| Formula | Symmetry | System | Functional | Remark | Result |
|---|---|---|---|---|---|
| beta-Si3N4 | P63/m, no. 176 | B incorporated on the Si sublattice neighboring B incorporated on the Si sublattice (B_Si–B_Si), charge -1, spin 1/2, about Cs symmetry, nucleus: Si with 4 N at 1.73 to 1.76 Å, 3.28 Å from the atom with the most spin, mean of 4 alike | DFT-HSE06 | the isotropic part lacks core polarization | smallest-magnitude principal value of the ²⁹Si hyperfine tensor 1.64 MHz; intermediate-magnitude principal value of the ²⁹Si hyperfine tensor 3.24 MHz; ²⁹Si principal hyperfine coupling constant of largest magnitude 3.30 MHz |
| diamond-cubic Ge | Fd-3m, no. 227 | Ag at a substitutional site (Ag_Ge), total spin moment of 1 μB in the 0 charge state and 2 μB in the -1 charge state | DD-r2SCAN | the spin is unsure | mass-weighted displacement ΔQ between charge states 0 and -1 2.51 amu^½ Å; max. atomic displacement, 0/-1 0.09 Å |
| a-ZrO2 | - | one H2O molecule, energetically preferred site in one glass model, centered 2.1 Å from the nearest atom of the unperturbed network, closest approach H–O at 1.40 Å | r2SCAN+rVV10 | not checked against measurements; a learned potential made the glass; for the intact gas, which may also react with the glass | incorporation energy E_inc (free-gas reference, negative means bound) -0.90 eV; ZPE correction to the solution energy 0.10 eV |
| monoclinic HfO2 | P21/c | vacancy of O next to a vacancy of O, charge -3, spin 1/2, on the O site with 4 Hf at a mean 2.20 Å and the O site with 4 Hf at a mean 2.20 Å, about Ci symmetry, nucleus: Hf with 6 O at 2.06 to 2.28 Å, 3.36 Å from the atom with the most spin, mean of 2 alike | DFT-HSE06 | - | N↑ − N↓ in the atom's Voronoi cell 0.070 electrons; PAW-sphere s spin population of the atom 0.001 electrons; atomic p spin population ρ_p (PAW sphere) 0.001 electrons; N_d↑ − N_d↓ in the atom's PAW sphere 0.046 electrons |
| gas-phase dissociative electron attachment e⁻ + ZnMe(SiH3) → Zn(SiH3) + CH3⁻ | - | - | ωB97M-V//ωB97X-D3(BJ) | not checked against measurements | thermochemical onset at 0 K 3.00 eV |
| clean (111) surface of copper | - | C atom (in C2H5Zn; bonded to 2 H, C and Zn) of reacted ZnEt2 (split into C2H5Zn (on Cu) and C2H5 (on Cu)), adsorbed at an areal density of 0.67/nm² | r2SCAN on r2SCAN+rVV10 geometries | other products may be lower | ground-state QTAIM charge of C -0.29 e; Bader atomic charge q(C) in the core-hole final state, hole charge counted -1.12 e; increase in the adsorbate's Bader electron population with the core hole (an overestimate of the charge transfer) 0.65 |
| an isolated pair of neutral B and Tl atoms | - | lowest electronic state found, head-on collision, by centre-of-mass energy | scalar-relativistic PBE0 | not checked against measurements | closest-approach distance at 300 eV 0.648 Å; closest-approach distance at 1000 eV 0.4345 Å; closest-approach distance at 3000 eV 0.2836 Å |
| Si in place of one Ti atom 5.1 Å below the Si/Ti-terminated Ti5Si3(0001) surface | - | Si relaxes off the site | rev-vdW-DF2 | this method missed its lab check on pure metals | formation energy of substitutional Si on the Ti site (referenced to the elemental solids) 2.17 eV |
| amorphous InGaZnO4 of low density (5.53 g/cm³) | - | Ga atom (bonded to 4 O at 1.84 to 1.85 Å), defect-free, quenched sample 3 | DFT-r2SCAN | such values missed their lab check; a learned potential made the glass | ⁷¹Ga quadrupole coupling constant (C_Q) 12.2 MHz; η_Q 0.03 |
| a Si vacancy near the interface of HfO2/SiO2 on Si0.75Ge0.25(001) strained to Si | - | 1.7 Å into the Si0.75Ge0.25 from interface 1, the upper (001) face of Si0.75Ge0.25 against SiO2, at a site bonded to 1 Ge + 3 Si, Fermi level at the VBM of Si0.75Ge0.25, against Si | DFT-HSE06 | one site in one model; a nearby site is lower; a lower state of another sort isn't counted; includes a wider rearrangement of the stack; not converged with the cell's size; an unsure charge correction; not checked against measurements | ΔH_f (q = -4) 3.65 eV |
| wurtzite-structure AlN with 8.33% of its cation sites occupied by Cr | - | no applied stress, one SQS realization with cell contents Al44Cr4N48 | DFT-HSE06 | - | piezoelectrically stiffened longitudinal sound velocity along the c axis 10.35 km/s |
| amorphous In-Ga oxide (In:Ga = 1:2) | - | O atom (bonded to 3 Ga; 3.39 Å from the defect) at interstitial H (charge -1; as H on metal; nearest metals In at 1.9 Å, In at 1.9 Å, Ga at 2.7 Å, Ga at 2.8 Å and Ga at 3.3 Å) | DFT-r2SCAN | not checked against measurements; a learned potential made the glass; usually not the lowest form at this charge; without the cell's charged background, about 0.2 eV higher per unit of positive charge; with the core hole its sign may differ | initial-state contribution to the O 1s binding energy shift from the average over O atoms in the defect-free film -0.07 eV; initial-state O 1s core-level binding energy shift relative to the same atom in the defect-free structure 0.18 eV |
| wurtzite GaN with Be on 8.33% of the cation sites and Ti on 8.33% of the cation sites | - | stress-free, one quasi-random Ga40Be4Ti4N48 cell | DFT-HSE06 | not checked against measurements | piezoelectrically stiffened longitudinal sound velocity along the c axis 8.06 km/s |
| C | Fd-3m | Na migration by the interstitial mechanism, path: the lowest for long-range travel, charge +1 | DFT-HSE06 | - | activation energy for migration 2.16 eV |
| diamond cubic Si | Fd-3m, no. 227 | Pt at a substitutional site neighboring Na in an interstitial position (Pt_Si–Na_i), total spin moment of 1 μB in the +2 charge state and 0 μB in the +1 charge state | DFT-HSE06 | the spin is unsure; the pair isn't bound at some charges; one charge would lose its carrier to a band; the carrier changes its orbital on the way; such barriers missed their lab check, and real ones can be far lower | classical hole capture barrier at charge +1 from the configuration coordinate diagram 0.04 eV; Marcus barrier for valence-band hole capture by the +1 charge state 0.04 eV |
| β-Ga2O3 | - | gallium–oxygen divacancy (V_Ga–V_O), charge-state-specific ground-state geometry | DFT-HSE06 | the supercell may bias an open shell's anisotropy; not checked against measurements | formation energy change ΔE_form of the defect in charge state 0 for a -1.5% hydrostatic change in cell volume -72 meV; formation energy change ΔE_form of the defect in charge state 0 for a +1.5% hydrostatic change in cell volume 51 meV; strain-induced shift in formation energy under -2% in-plane biaxial strain on (001), charge state q = 0 -316 meV; strain-induced shift in formation energy under +2% in-plane biaxial strain on (001), charge state q = 0 242 meV; ΔE^f (q = 0, σ ∥ [100], ε = -1%) -29 meV; ΔE^f (q = 0, σ ∥ [100], ε = +1%) 26 meV |